## Sn3Mg in Pm-3m, cubic
DFT (r2SCAN) results
remark: doubtful
density of states within about 0.2 eV of the Fermi level: 0.470 states/eV per atom
mean Fermi velocity: 8.487 10⁵ m/s

## CdPtSc in I4mm, tetragonal, lattice fixed to that of ScPtAu
WC results
density of states within about 0.2 eV of the Fermi level: 0.329 states/eV per atom
mean Fermi velocity: 5.296 10⁵ m/s

## ordered Hf0.5Zr0.5Ga in Amm2, orthorhombic
DFT (r2SCAN) results
density of states within about 0.2 eV of the Fermi level: 0.508 states/eV per atom
mean Fermi velocity: 4.782 10⁵ m/s
Drude plasma energy (mean over directions): 4.203 eV
resistivity times mean free path, ρλ (mean over directions): 14.55 10⁻¹⁶ Ω m²

## BiAu3Te4 in C2/m, monoclinic
DFT (r2SCAN) results
density of states within about 0.2 eV of the Fermi level: 0.308 states/eV per atom

## AgLaTe in P4/nmm, tetragonal
DFT (r2SCAN) results
density of states within about 0.2 eV of the Fermi level: 0.226 states/eV per atom

## AlAg5 in P4/mmm, tetragonal, at 3 GPa
WC results
density of states within about 0.2 eV of the Fermi level: 0.288 states/eV per atom

## Ni2In3 in P-3m1
mBEEF results
density of states within about 0.2 eV of the Fermi level: 0.313 states/eV per atom

## RhNiBaP2 in I-4m2, tetragonal
AM05 results
density of states within about 0.2 eV of the Fermi level: 0.830 states/eV per atom

## Nb4Ta3 in I4/mmm, tetragonal, +1.5% (110) biaxial strain, out-of-plane dimension fixed
DFT (r2SCAN) results
density of states within about 0.2 eV of the Fermi level: 1.472 states/eV per atom
energy relative to the unstrained cell: 10.09 meV/atom
mean in-plane stress, positive in tension: 5.672 GPa

## PdTa3 in Pm-3n, cubic
DFT (r2SCAN) results
density of states within about 0.2 eV of the Fermi level: 0.993 states/eV per atom

## CuAu in Pmmn, orthorhombic
hybrid DFT (HSE06) results
remark: doubtful: it relaxed to a cell whose proportions differ from the given one's by over 8%
density of states within about 0.2 eV of the Fermi level: 0.207 states/eV per atom
mean Fermi velocity: 12.27 10⁵ m/s

## Mn2Ge in P63/mmc, +1% biaxial strain in the (0001) plane, other dimensions held
DFT (r2SCAN) results
density of states within about 0.2 eV of the Fermi level: 0.555 states/eV per atom
spin polarisation near the Fermi level: -32.16 %
largest spin moment on one atom: 3.511 μB
energy relative to the unstrained cell: 2.249 meV/atom
mean in-plane stress, positive in tension: 2.586 GPa

## AuPd2Ca3 in P4/mmm, tetragonal
hybrid DFT (HSE06) results
density of states within about 0.2 eV of the Fermi level: 0.357 states/eV per atom

## ordered ScSe0.5Te0.5 in R3m, rhombohedral
optPBE-vdW results
density of states within about 0.2 eV of the Fermi level: 0.752 states/eV per atom
mean Fermi velocity: 2.603 10⁵ m/s
Drude plasma energy (mean over directions): 2.438 eV
Drude plasma energy (in the basal plane): 2.661 eV
Drude plasma energy (along c): 1.915 eV
resistivity times mean free path, ρλ (mean over directions): 25.32 10⁻¹⁶ Ω m²

## Ga3ZnTi2 in R-3m, rhombohedral
hybrid DFT (HSE06) results
density of states within about 0.2 eV of the Fermi level: 0.429 states/eV per atom

## CrW3 in Cmmm, orthorhombic
PBEsol+SOC results
density of states within about 0.2 eV of the Fermi level: 0.605 states/eV per atom

## In4N2PAs in Pm, monoclinic
DFT (LDA) results
density of states within about 0.2 eV of the Fermi level: 0.159 states/eV per atom

## AuB in P4/nmm, tetragonal, lattice fixed to that of IrB
hybrid DFT (HSE06) results
density of states within about 0.2 eV of the Fermi level: 0.262 states/eV per atom

## VPd in Pmma, +1.5% uniaxial strain along [100]
hybrid DFT (HSE06) results
density of states within about 0.2 eV of the Fermi level: 0.928 states/eV per atom
mean Fermi velocity: 3.710 10⁵ m/s
energy relative to the unstrained cell: 2.225 meV/atom
uniaxial stress, positive in tension: 2.940 GPa

## SnCd3 in Pm-3m, cubic
DFT (LDA) results
remark: doubtful
density of states within about 0.2 eV of the Fermi level: 0.440 states/eV per atom
mean Fermi velocity: 11.91 10⁵ m/s

## AlNiGe in F-43m, cubic
DFT (r2SCAN) results
density of states within about 0.2 eV of the Fermi level: 0.330 states/eV per atom
mean Fermi velocity: 9.203 10⁵ m/s

## Sn2Al2Se3S in Fmm2, orthorhombic
DFT (LDA) results
density of states within about 0.2 eV of the Fermi level: 0.266 states/eV per atom

## B2 RuAl in Pm-3m, -3% uniaxial strain along [111]
vdW-DF-cx results
density of states within about 0.2 eV of the Fermi level: 0.764 states/eV per atom
mean Fermi velocity: 5.705 10⁵ m/s
Drude plasma energy (mean over directions): 7.925 eV
Drude plasma energy (in the basal plane): 7.872 eV
Drude plasma energy (along c): 8.030 eV
resistivity times mean free path, ρλ (mean over directions): 5.537 10⁻¹⁶ Ω m²

## W2VSi6 in Fmmm
hybrid DFT (HSE06) results
density of states within about 0.2 eV of the Fermi level: 0.257 states/eV per atom